{"compound": "RP Ba4Zr3O10", "system": "I4/mmm film, (001) orientation, biaxial strain of 0%, a ≤ b along the ideal Ruddlesden-Popper axes", "method": "PBEsol on r2SCAN+rVV10 geometries", "remark": "this method missed its lab check", "aa component of the electronic dielectric tensor": 4.74, "high-frequency dielectric constant along b": 4.74, "optical permittivity ε∞ along c": 4.78}
{"compound": "interstitial oxygen in amorphous indium gallium zinc oxide (In:Ga:Zn = 2:1:2)", "system": "site stable as a peroxide at charge 0, O coordinated by Ga (2.12 Å) and In (2.23 Å), its partner O by Ga (1.94 Å) and Zn (1.97 Å), with EF at the CBM and the chemical potential taken from ½O2", "method": "HSE06 (relaxed in HSE06)", "remark": "a learned potential made the glass; not checked against measurements, and a related check on crystals missed; one site in one model; the glass itself moved as HSE06 relaxed it", "E_f (q = -2) [eV]": -0.92}
{"compound": "(2×1) Si(100) with one hydrogen atom chemisorbed on each atom of the surface dimers", "system": "etch step (*Si)2(*SiH)Si• + CF3I(g) → (*Si)2(*SiH)SiI + CF3(g) (the dangling bond taking I from CF3I), A_cell = 1.18 nm²", "method": "r2SCAN+rVV10", "remark": "for a side route, as the step probably has no barrier", "Si-I distance at the transition state (a bond that the reaction forms) [Å]": 2.83, "scissile I–C bond length in the transition structure [angstrom]": 2.32}
{"compound": "amorphous SiBCN with 8% H (modelled as Si28B24N54C8H10)", "system": "reaction B-C + CH3OH → B-OCH3 + H-C of one molecule with one B-C bond, at one 1.42 Å bond picked for a low product, with the attacked B bonded to 1 N and 1 C, and the leaving C to 1 B and 2 Si at angles of 117° and 125° to the bond, before the molecule comes", "method": "r2SCAN+rVV10", "remark": "the glass is a bond-switching model", "Bader charge on B at the site of attack [e]": 2.06, "partial charge (Bader) on the leaving C [e]": -2.62}
{"compound": "Si dangling bond back-bonded to three Si atoms near the HfSiO4/Si(001) interface", "system": "0.6 Å into the Si from interface 1, the upper (001) face of Si against HfSiO4, total charge 0, reaction: Si• + HF → Si-F + H", "method": "LC-ωPBE", "remark": "one path at one site in one model; the released atom ends up bonded, not free; the climb out of an intermediate well exceeds this barrier; more than one step, with one saddle converged; not checked against measurements", "reverse reaction barrier [eV]": 0.54}
{"compound": "reaction AlH(dmap)* → AlH* + dmap* on Al/Cu-terminated θ-CuAl2(101)", "system": "dmap: 1-dimethylamino-2-propoxide", "method": "harmonic transition-state theory on rev-vdW-DF2", "remark": "this method missed its lab check on barriers; the surface itself rearranges; DFT didn't follow the whole path", "log10 kf(200 °C) in s⁻¹": 1.0, "log10 kf(300 °C) in s⁻¹": 3.0, "log10 kf(400 °C) in s⁻¹": 4.4, "log10 of the reverse rate constant in s⁻¹ at 300 °C, per site at unit coverages": 7.2}
{"compound": "a-In–Ga–Zn–O with cation ratio In:Ga:Zn = 1:1:2", "system": "O atom (neighbours Ga at 1.82 Å (which has 4 O), Zn at 1.90 Å (4 O), In at 2.10 Å (6 O)), melt-quench model no. 7, without defects, 1 eV smearing, energy calibration from the experimental ZnO peak position", "method": "r2SCAN with half a core hole", "remark": "such values missed their lab check; a learned potential made the glass", "oxygen K-edge XAS onset (0.25 Mb cross-section threshold) [eV]": 532.09, "normalized first moment of the O K-edge XAS spectrum over 528–548 eV [eV]": 538.95, "energy position of peak 1 of 2 in the O K-edge X-ray absorption near-edge structure [eV]": 534.4, "O K-edge NEXAFS peak energy (2nd peak out of 2) [eV]": 537.5}
{"compound": "C", "space_group": "Fd-3m", "system": "interstitial F, charge +1", "method": "PBEsol (partly with r2SCAN force constants) + T-matrix", "remark": "not checked against measurements; from a small supercell, whose images affect the defect strongly; rough, as an atom is too loosely held to be harmonic", "lowest frequency of resonant phonon scattering, identified from phase shifts, sharp or broad [THz]": 2.5}
{"compound": "gaseous iodoethane (EtI)", "system": "C atom (bonded to 3 H and C), isolated molecule", "method": "all-electron r2SCAN ΔSCF on r2SCAN+rVV10 geometries", "ΔBE(C 1s) vs. gas-phase CH4 (reference C bonded to 4 H) [eV]": 0.27}
{"compound": "polar orthorhombic HfO2 (space group 29) with cation-site Mg at 3.12% and compensating O vacancies on 1.56% of the O sublattice", "system": "(001)-oriented film at +2% epitaxial strain, biaxial, one Hf31MgO63 special quasirandom structure, uniform switching in which polar layers become spacers and vice versa", "method": "PBEsol", "remark": "not checked against measurements", "ΔEsw (switching barrier) [meV per formula unit]": 16.8, "energy difference between the reversed and initial states at fixed dopant positions [meV per formula unit]": 11.9, "ferroelectric polarization Ps along c, half of the total reversal 2P_s [μC cm⁻²]": 44.4}
{"compound": "zinc blende gallium monoarsenide", "space_group": "F-43m, no. 216", "system": "pair made of Si replacing Ga and O replacing As, charge -1, spin 1/2, about Cs symmetry, nucleus: Ga with 3 As at 2.53 to 2.69 Å and 1 Ga at 2.84 Å, with the most spin, mean of 2 alike", "method": "PBEsol on HSE06 geometries", "remark": "this charge is never the stable one; not a gapped ground state in this method; the isotropic part lacks core polarization", "A_iso(⁶⁹Ga) [MHz]": 1617, "axial hyperfine coupling constant b of ⁶⁹Ga (with A∥ = a + 2b) [MHz]": 9.32}
{"compound": "reaction NiCp(NO)* → Ni(NO)* + (Cp)* on Ni-terminated δ-Ni2Si(100) (axes b < a < c) precovered with 22.9 Ni per nm²", "system": "slab cell with a surface area of 1.05 nm²", "method": "rev-vdW-DF2", "remark": "this method missed its lab check on clean surfaces' barriers; the saddle has no imaginary mode on a rigid slab; the clean surface was searched harder than the layer", "change in transition-state energy from the clean surface, with both energies relative to the gas [eV]": -1.76}
{"compound": "O vacancy whose neighbors include 2 N in place of 2 O, near the interface of a-HfO2 on a-In3GaZn2O8", "system": "in the amorphous HfO2, 0.1 Å away from interface 1", "method": "r2SCAN", "remark": "one site in one model; one charge is only metastable; the glass itself may hold the carrier; involves a charge at which two N have bonded as N2 or its anion; the defect moves or rebonds away from this site; the same calculation in HSE06 missed its lab check", "ε(+6/+5) − E_VBM, a-In3GaZn2O8 [eV]": -0.09}
{"compound": "aqueous Mo–N bond cleavage by H2O2 (O–O bond intact) in the MoO2(OH)-NHMoO2OH cluster model of an oxidized molybdenum nitride surface", "system": "3 extra explicit H2O, [etchant] = 1 M, incoming ligand coordinates to the metal first", "method": "LC-ωPBE-D3(BJ)/SMD//B3LYP-D4", "remark": "this method missed its lab check; the change with temperature is unreliable; the metal has fewer neighbors than in many solids, so may react far more easily than its film; the metal may hold too few waters; ωB97M-V's barriers on metals are below measured ones; forms with a further bridge, which can be much lower, were left out", "base-10 logarithm of the per-bond Eyring rate in s⁻¹ at 80 °C and an etchant concentration of 1 mol L⁻¹": 9.8}
{"compound": "the reaction SiHOC(CH3)(CHC(CH3)(O))* → acac* + SiH* on Co/Si-terminated CoSi2(110)", "system": "acac: acetylacetonate", "method": "harmonic transition-state theory on RPBE//rev-vdW-DF2", "remark": "the surface itself rearranges; only an estimate, as no saddle converged", "log10 kf(200 °C) in s⁻¹": 9.1, "log10 kf(300 °C) in s⁻¹": 9.7, "log10 kf(400 °C) in s⁻¹": 10.2, "log10 of the reverse rate constant in s⁻¹ at 300 °C, per site at unit coverages": 4.5}
{"compound": "amorphous Ga-Zn-O with Ga:Zn = 1:2", "system": "Zn atom (bonded to 4 O; to 5 O without the defect; 3.73 Å from the defect) at interstitial H (charge -1; as H on metal; nearest metals Zn at 1.6 Å, Zn at 1.6 Å, Ga at 3.0 Å, Zn at 3.5 Å and Zn at 3.6 Å)", "method": "HSE06 on r2SCAN geometries", "remark": "such values missed their lab check; a learned potential made the glass; usually not the lowest form at this charge; includes a lasting rearrangement of the glass", "⁶⁷Zn NQCC (C_Q) [MHz]": -18.1}